Computed values

Calculations on MnZn2Ga (P4/mmm) with r2SCAN yield a colour CIELAB (L*) of 80, a colour CIELAB (a*) of 0.00, a colour CIELAB (b*) of 8 and a colour CIELAB (C*) of 8.